{"compound": "bare Si(100) p(2×2) surface with tilted dimers", "system": "Cl atom (bonded to Al) of intact adsorbed AlCl3, 0.85 nm⁻² coverage", "method": "r²SCAN on r²SCAN+rVV10 geometries", "Bader charge of Cl (ground state) [e]": -0.79, "Bader charge of Cl (with the core hole, counting its charge) [e]": 0.02, "adsorbate's gain of Bader electrons with the core hole (which overstates the charge transfer)": 0.36}
{"compound": "4H-carborundum", "system": "Vac(Si), most stable configuration of each charge state", "method": "HSE06", "remark": "not checked against measurements", "lowest principal value of the elastic dipole (positive if it expands the crystal) (charge -2, Fermi level at the valence band top) [eV]": 0.6, "middle principal value of the elastic dipole (positive if it expands the crystal) (charge -2, Fermi level at the valence band top) [eV]": 0.6, "highest principal value of the elastic dipole (positive if it expands the crystal) (charge -2, Fermi level at the valence band top) [eV]": 14.4}
{"compound": "the reaction SiCl3N(CH3)2* → N(CH3)2* + SiCl3* on Si-terminated MnP-type RhSi(011) (axes b < a < c)", "method": "r²SCAN+rVV10//rev-vdW-DF2", "remark": "the same calculation in rev-vdW-DF2 missed its lab check; further bonds break past the saddle", "activation barrier from the adsorbed reactant [eV]": 0.52, "energy of the transition state relative to the gas-phase reactant [eV]": -0.67}
{"compound": "decomposition of adsorbed Rh(C2H5)F to adsorbed RhF and adsorbed C2H5 on Al/Rh-terminated RhAl(110)", "method": "harmonic transition-state theory on rev-vdW-DF2", "remark": "this method missed its lab check on barriers; further bonds break past the saddle", "log10 of the forward rate constant in s⁻¹ (200 °C)": 3.9, "log10 of the forward rate constant in s⁻¹ (300 °C)": 5.4, "log10 of the forward rate constant in s⁻¹ (400 °C)": 6.5, "log10 of the backward rate constant in s⁻¹ (300 °C, per site at unit coverages)": 10.7}
{"compound": "free-standing (010) slab of monoclinic (P21/c) Hf0.5Zr0.5O2 with 6 cation layers", "system": "alternating Hf and Zr planes, 4 H2O adsorbed per 27 Å² cell on each surface", "method": "r²SCAN+rVV10", "remark": "this method missed its lab check", "surface energy (mean of both faces, relative to the crystal and free H2O at 0 K) [J/m²]": -1.08, "energy change from the bare film (per H2O taken up, negative if favorable) [eV]": -1.148}
{"compound": "bare Pt(111)", "system": "one impact of a neutral 4 eV Xe atom, incident at 45° from the normal, on a line that passes 1.71 Å from Pt at the top and 0.47 Å from Pt at the top, slab at 0 K, at the moment of the greatest force on the projectile", "method": "r2SCAN", "remark": "not checked against measurements; one trajectory, not a mean", "potential energy (relative to the slab at rest and the projectile far away) [eV]": 1.44}
{"compound": "hydroxylated monoclinic ZrO2(-111), with 4.5 bridging OH per nm²", "system": "F atom (bonded to Zr of the surface; accepting an H bond from O; one of 2 alike) of reacted F2 (split into 2 × F (on Zr)), coverage 0.75 per nm²", "method": "r²SCAN on r²SCAN+rVV10 geometries", "remark": "other products may be lower", "Bader charge of F (ground state) [e]": -0.75, "Bader charge of F (with the core hole, counting its charge) [e]": 0.00, "adsorbate's gain of Bader electrons with the core hole (which overstates the charge transfer)": 0.25, "range of the initial-state F 1s shifts over the like atoms (highest less lowest) [eV]": 0.10}
{"compound": "Ga2O3 (amorphous)", "system": "O atom (bonded to 3 Ga; 3.43 Å from the defect) at an O vacancy (charge +2; the missing O was bonded to 3 Ga; nearest metals Ga at 2.4 Å, Ga at 2.4 Å, Ga at 3.0 Å, Ga at 3.2 Å and Ga at 3.5 Å)", "method": "r2SCAN", "remark": "such values missed their lab check; a learned potential made the glass; includes a lasting rearrangement of the glass", "quadrupole coupling C_Q of ¹⁷O [MHz]": 6.05, "field-gradient asymmetry η": 0.47}